{"formula": "tetragonal ScAlGe", "sg": "I4/mmm", "case": "Si replacing Ge, 1/10 substitution", "xc": "PBEsol", "substitution energy [eV]": 0.08}
{"formula": "monoclinic In7GaP6As2", "sg": "Pm", "case": "neutral In on the As site (next to 4 In), 32-atom host supercell, chemical potentials taken from the elemental phases", "xc": "MACE-MPA-0 (machine-learned potential)", "defect formation energy [eV]": 1.67}
{"formula": "trigonal HfTiPtS6", "sg": "P3m1", "case": "neutral Pt self-interstitial, supercell size: 36 atoms", "xc": "r²SCAN-L", "calculated width of the largest electronic gap close to E_F [eV]": 0.200, "calculated HOMO-LUMO energy gap ΔE_HL [eV]": 0.200}
{"formula": "orthorhombic Ga5N2P3(100)", "sg": "Imm2", "case": "3.6 Å thick", "xc": "LDA", "ionization potential [eV]": 5.91}
{"formula": "Y3Sc2InN6", "sg": "Pmm2", "xc": "PBEsol", "polycrystalline P-wave velocity [km/s]": 7.623, "transverse acoustic velocity v_T in polycrystalline form [km/s]": 4.524, "elastic Debye temperature θ_D [K]": 634.3}
{"formula": "VOF3", "sg": "P21/c", "case": "sheet, 1 layer", "xc": "HSE06+D3(BJ)", "calculated direct band gap [eV]": 5.496}
{"formula": "TaNbP2", "sg": "C2", "xc": "r²SCAN+SOC", "remark": "doubtful: it includes the strain energy of another functional's geometry", "formation energy per atom [eV/atom]": -1.07}
{"formula": "tetragonal Pb5SSe2Te2(100)", "sg": "I4mm", "case": "9.3 Å thick", "xc": "HISS", "calculated direct band gap [eV]": 1.265}
{"formula": "ilmenite-type ZnSnO3", "sg": "R-3", "xc": "r²SCAN+D3(BJ)-ATM", "average volume per atom [Å³/atom]": 11.3}
{"formula": "orthorhombic PtCu3Zn4", "sg": "Pmma", "case": "Ga replacing Zn (site 2 of 2), 1/16 substitution", "xc": "MS-PBEl", "remark": "doubtful: it includes the strain energy of another functional's geometry", "substitution energy [eV]": -0.14}
{"formula": "orthorhombic Cu2ZnSnO4", "sg": "Pmm2", "xc": "HSE12s", "largest local spin magnetic moment μ_spin [μ_B]": 0.798}
{"formula": "monoclinic BaCuBiTe3(010)", "sg": "P21/m", "case": "8.8 Å thick", "xc": "WC", "CBM depth below vacuum [eV]": 3.05}